DFT results

r2SCAN-D4/SMD//B3LYP-D4 with no outer waters predicts that the aqueous conversion of [Hf(NH2O)(OH)3(H2O)2] (distorted pentagonal bipyramidal, singlet, ligand bound by 1 O on N and 1 amine N) to [Hf(NH2OH)(OH)4(H2O)] (octahedral, singlet, ligand bound by 1 O on N, protonated at amine N) (balanced by liquid water; ligand, in any protonation state: hydroxylamine) (remark: not checked against measurements) has a standard Gibbs energy change at 25 °C of -2.4 kJ mol⁻¹.

PBEsol ΔSCF on r2SCAN+rVV10 geometries predicts that a C atom (in C6H19HfN4; bonded to 3 H and N; one of 2 alike) of the adsorbed product of the step O-Hf(NEtMe)3* + N2H4 → O-Hf(NEtMe)2(NHNH2)* + HNEtMe (earlier: Hf(NEtMe)4 binds at O-H and loses NEtMe as HNEtMe) on α-cristobalite SiO2(101) with 4.9 single silanols per nm² (coverage 0.61 per nm²) (remark: not checked against measurements; the product may have lower forms) has a XPS chemical shift of C 1s referenced to C bonded to 3 H and one N in TEMAHf vapor of 0.14 eV.

transition-state theory on HSE06-D3(BJ)//r2SCAN+rVV10 gives the reaction O-H* + Hf(MeCp)2Me(OMe) → O-Hf(MeCp)2(OMe)* + CH4 (Hf(MeCp)2Me(OMe) = methoxo(methyl)bis(methylcyclopentadienyl)hafnium) on amorphous HfO2 with 6.7 OH per nm² (1.19 nm² cell, gas at 10 Pa) (remark: not checked against measurements; one patch of a glass that a learned potential made; with estimated vibrations) an E<sub>a</sub> for desorption of the gaseous product (Arrhenius, 250 °C) of 0.33 eV and a log10 k in s⁻¹ for the product desorption step at 250 °C of 12.5.

ωB97M-V//ωB97X-D3(BJ) gives the gas-phase ion-pair formation e⁻ + Zn(acac)2 → Zn(acac)⁺ + acac⁻ + e⁻ (acac: acetylacetonato) (remark: not checked against measurements) an E<sub>th</sub> (thermochemical, 0 K) of 8.34 eV.

r2SCAN on r2SCAN+rVV10 geometries gives intact adsorbed C2H6 on Ru(0001)-(2×2) with 0.25 ML of O in hcp sites (coverage 0.99 per nm²) a work function Φ of the adsorbate/substrate system of 4.78 eV.

transition-state theory on r2SCAN+rVV10 predicts that the reaction [C2H3O2]* + Hf(MeCp)2Me(OMe) → Me* + [C2H3O2]Hf(MeCp)2(OMe)* (Hf(MeCp)2Me(OMe) = methoxo(methyl)bis(methylcyclopentadienyl)hafnium) at a full inhibitor layer of acetic acid (bound by AcOH → C2H3O2* + ½ H2; 6.7 per nm²) on pristine Cu(111) (1.48 nm² cell, gas at 10 Pa) (remark: not checked against measurements; a higher saddle may lie on the way; a product has no bond to the surface, and might desorb; an unconfirmed saddle; with estimated vibrations) has a log10(k<sub>rev</sub>/s⁻¹) at 250 °C of -14.4.

rev-vdW-DF2//r2SCAN+rVV10 gives Ti(NMe2)4 adsorbed on β-Si3N4(0001) with 6.0 OH and 6.0 NH per nm² (coverage 0.67 per nm², intact) (remark: not checked against measurements; the surface is metastable, as it has a lower form; at best metastable, as a reacted form is lower in r2SCAN+rVV10) a binding energy to the surface (negative if bound) of -0.83 eV.

r2SCAN meta-GGA predicts that an extra Ru atom in borophosphosilicate glass with three B and two P to 14 Si (charge 0, mean over cells) (remark: the glass is a bond-switching model) has a Ru Bader charge, initial configuration of migration of 0.52 e, a net spin moment at the start of migration of 2 μB, a NN distance of Ru (initial state, IS, of the migration path) of 1.95 Å and a strain energy of the amorphous host at the initial state of the hop of 5.50 eV.

PBE0-D3(BJ)//ωB97X-D3(BJ) gives e + TiOBr → O + TiBr+ + 2e (dissociative ionization, gas phase) (remark: not checked against measurements) an E<sub>th</sub> (thermochemical, 0 K) of 13.80 eV.

rev-vdW-DF2//r2SCAN+rVV10 gives the reaction SiMe3(NMe2) → SiMe3* + NMe2* (dissociative adsorption) on clean w-ZnO(10-10) (1.34 nm² cell) (remark: not checked against measurements) a precursor-state adsorption energy before reaction (negative = bound) of -1.44 eV and an energy of the product at the best site found, relative to the separated reactants of -1.41 eV.

B2GP-PLYP-D3(BJ)//ωB97X-D3(BJ) gives the gas-phase dissociation GaH3(py) → GaH3 + pyridine (py: pyridine) (remark: not checked against measurements) a bond strength (BDE, 0 K) of 1.00 eV.

HSE06 ΔSCF on r2SCAN geometries gives an O-site vacancy in cubic magnesium monoxide (Fm-3m) (charge +2, atom: Mg with 5 O at 1.95 to 2.07 Å, 2.3 Å from the defect) (remark: such values missed their lab check, which had only other elements; the frozen core may make Mg's shifts 10 to 20% too large) a Mg 2p binding energy shift with respect to the pristine bulk of 1.04 eV.

binary-encounter-Bethe (BEB) theory on Hartree-Fock orbitals with an ωB97M-V threshold predicts that gaseous RuH2(PF3)3 (name: dihydridotris(trifluorophosphine)ruthenium) (remark: not checked against measurements; Hartree-Fock's electronic state may differ from DFT's) has a peak electron-impact TICS of 19.9 Å² and an electron energy at the peak of the ionisation cross section of 108 eV.

HISS predicts that an O vacancy in amorphous In2O3 (mean over sites, Fermi level at the conduction band minimum, against ½O2) (remark: a learned potential made the glass; not checked against measurements) has a formation energy of the defect in the +2 charge state of 2.92 eV.

one-shot HSE06 on r2SCAN+rVV10 orbitals and geometries predicts that an unsupported (112) nanosheet comprising 8 cationic layers of t-Hf<sub>0.5</sub>Zr<sub>0.5</sub>O<sub>2</sub> (P42/nmc) (indexed on a 3.6 × 3.6 × 5.2 Å cell, Hf and Zr in alternate planes, with 1 × (O replaced by NH) on each face per 37 Å² cell) (remark: not checked against measurements; it may have no barrier to the lower form; only metastable) has a surface energy γ (mean of both faces, relative to the crystal and free NH3 and H2O at 0 K) of 2.0 J/m^2 and a ΔE vs. bulk m-phase (P21/c) and free NH<sub>3</sub> and H<sub>2</sub>O at 0 K of 694.2 meV per cation.

RPBE//rev-vdW-DF2 gives *CNH → *CN + *H on RuAl(100) (Al-terminated) (remark: not checked against measurements) a reaction energy at infinite separation of the adsorbed species of -0.57 eV.

LAK + Boltzmann transport with a constant relaxation time gives LaCuAl3 (I4mm) (r2SCAN structure) (remark: the same calculation in r2SCAN missed its lab check on Hall coefficients for a constant mean free path) a normal Hall coefficient at 295 K (low field along a, negative for n-type conduction) of 1.64 ×10⁻¹⁰ m³/C, an initial slope dρ_H/dB of the ordinary Hall resistivity at 295 K for B ∥ c (negative if electron-like) of 0.546 ×10⁻¹⁰ m³/C and an orientationally averaged weak-field ordinary Hall coefficient at 295 K of 1.27 ×10⁻¹⁰ m³/C.

rev-vdW-DF2 predicts that the Br_Rh defect 4.0 Å below the Rh(110) surface has a height of Br relative to the top atomic plane of the clean surface of -4.14 Å, an off-centre displacement of the bromine atom of 0.19 Å, a distance from the bromine atom to its nearest rhodium neighbor of 2.54 Å, a Bader charge on Br of -0.07 e and a largest atomic displacement in the host lattice of 0.18 Å.

ωB97X-D3(BJ) predicts that gaseous InMe3(PMe3)⁻ (doublet, in loosely held pieces, anion of: trimethyl(trimethylphosphine)indium) (remark: the ion is at best metastable) has a vibrational zero-point energy of 5.945 eV.

ωB97M-V//PBE0-D3(BJ) predicts that the gas-phase reaction [AlMe2(SMe)]2 → 2 AlMe2(SMe) (remark: not checked against measurements) has an enthalpy of dissociation at 298 K of 178.2 kJ mol⁻¹, a reaction Gibbs free energy at 298 K and 1 bar of 107 kJ mol⁻¹, a reaction Gibbs free energy at 500 K and 1 bar of 61 kJ mol⁻¹ and a reaction Gibbs free energy at 700 K and 1 bar of 16 kJ mol⁻¹.

HSE06 hybrid DFT predicts that P-site O in cubic gallium monophosphide has a r<sub>min</sub>(O–Ga), charge state q = +1 of 2.03 Å, an O dopant offset from the lattice site at q = +1 of 0.37 Å, a r<sub>min</sub>(O–Ga), charge state q = 0 of 2.11 Å, an O dopant offset from the lattice site at q = 0 of 0.07 Å, a r<sub>min</sub>(O–Ga), charge state q = -1 of 2.07 Å and an O dopant offset from the lattice site at q = -1 of 0.11 Å.

HSE06 on r2SCAN+rVV10 geometries predicts that Sc-doped monoclinic ZrO<sub>2</sub> (P21/c) with Sc on 18.8% of cation sites and charge-compensating vacancies on 4.69% of O sites (stress-free, one quasi-random Zr26Sc6O61 cell) (remark: not checked against measurements; a more distorted form of the stress-free polar phase is lower) has an offset of the highest occupied level from that of the polar Pca2_1 phase, aligned at the anions of -0.07 eV and a conduction band minimum relative to that of the polar Pca21 phase (aligned at the anions) of 0.21 eV.

r2SCAN meta-GGA predicts that an O atom (neighbours Zn at 1.96 Å (which has 4 O), In at 2.10 Å (4 O), In at 2.28 Å (5 O), In at 2.33 Å (5 O); 2.72 Å from the defect) at an O vacancy (charge +1; the missing O was bonded to 4 In; nearest metals In at 2.2 Å, In at 2.3 Å, In at 2.5 Å, In at 2.5 Å and Ga at 3.5 Å) in amorphous InGaZnO4 of low density (5.53 g/cm³) (remark: not checked against measurements; a learned potential made the glass; this form is never the stable one in HSE06) has a contact hyperfine parameter for O-17 of -57.5 MHz, a ¹⁷O hyperfine coupling A<sub>xx</sub> (smallest-magnitude principal value) of -47.9 MHz, a ¹⁷O hyperfine coupling A<sub>yy</sub> (intermediate-magnitude principal value) of -48.2 MHz and an oxygen-17 principal hyperfine parameter A of largest magnitude of -76.3 MHz.

r2SCAN meta-GGA predicts that a Ga atom (bonded to 4 O; 2.33 Å from the defect) at an O vacancy (charge +2; the missing O was bonded to 3 Ga; nearest metals Ga at 1.9 Å, Ga at 2.1 Å, Ga at 2.3 Å, Ga at 3.0 Å and Ga at 3.1 Å) in amorphous Ga2O3 (remark: not checked against measurements; a learned potential made the glass; includes a lasting rearrangement of the glass; without the cell's charged background, about 0.2 eV higher per unit of positive charge; with the core hole its sign may differ) has an initial-state gallium 1s core-electron binding energy minus its mean value in the film without defects of 0.28 eV and a Ga 1s binding energy shift without final-state effects, relative to the same atom in the absence of the defect of 0.34 eV.